| formula | space group | system | method | remark | result | measured |
|---|---|---|---|---|---|---|
| In2GaAlSe6 | R3 | +3% uniaxial strain along [0001] | CHGNet 0.3.0 (machine-learned potential) | - | average volume per atom 24.4 Å^3/atom | - |
| Sr2TiNbO6 (strontium titanium niobium oxide) | P4/mmm | - | DFT (PBEsol) | - | density of states within about 0.2 eV of the Fermi energy 0.191 states/eV per atom; shear modulus (VRH average) 104.1 GPa; Hill-averaged Young's modulus 263.2 GPa; c11 374.4 GPa; c12 97.16 GPa; c13 93.99 GPa | - |
| Ni-Mo compound NiMo2 | I4/mmm | - | DFT (PBE) | - | average volume per atom 14.4 Å^3/atom | - |
| Au-Zr compound AuZr2 | I4/mmm | - | PET-OMat-S (machine-learned potential) | without LO-TO splitting | highest optical phonon frequency at Γ 199 1/cm | - |
| ZrNb3Al2C2 | P3m1 | - | DFT (r2SCAN) | - | average volume per atom 15.1 Å^3/atom | - |
| In3P2As | P3m1 | - | GFN1-xTB (tight binding) | - | average volume per atom 27.0 Å^3/atom | - |
| 4H-carborundum | - | under biaxial strain of +2% in the (0001) plane, other dimensions fixed | DFT (LDA) | - | hole effective mass mh* harmonically averaged over directions 0.533 m_e; strain energy per atom 15.31 meV per atom; average in-plane stress (tensile positive) 11.64 GPa | unstrained SiC (4H, P63mc): hole mass = 1 m_e (300 K) |
| K-In-Ga compound KIn2Ga | F-43m | - | DFT (r2SCAN) | - | enthalpy of formation -0.01 eV/atom | - |